N12-SX gives the (10-11) surface of Rb2HfCl6 (space group R-3) (11.6 Å film) (remark: doubtful: it includes the strain energy of another functional's geometry) an E_surf of 0.06 J/m^2.
r2SCAN+D3(BJ) gives Zn₅S₄Te (space group I4̄, No. 82) a formation energy per atom of -0.90 eV atom⁻¹.
GGA-PBEsol predicts that VW₃Ir₄ (space group Imm2, No. 44) has a density of states within about 0.4 eV of the Fermi energy of 0.736 states/eV per atom.
r2SCAN+SOC gives a (112̄0)-oriented surface of Th₂N₂Se (space group P3̄m1, No. 164) (6.0 Å slab) a conduction band minimum below the vacuum level of 2.30 eV.
GGA-PBEsol gives a neutral vacancy on the cadmium sublattice in Mg₃Cd₂ZnTe₆ (space group P4̄m2, No. 115) (supercell size: 48 atoms, reference: pure elements) (remark: doubtful) a formation energy E_f of 2.73 eV.
r2SCAN+SOC gives a (110)-oriented surface of Sc₂HfPd₃Ge₃ (space group Amm2, No. 38) (7.3 Å slab) a vacuum work function of 4.35 eV.
r²SCAN predicts that ZnIn₇ (space group Fm3̄m, No. 225) (remark: doubtful) has a density of states within about 0.4 eV of the Fermi energy of 0.513 states/eV per atom.
BEEF-vdW gives a (110)-oriented surface of Y₂IrIn (space group P4/mmm, No. 123) (9.7 Å slab) a vacuum work function of 3.59 eV.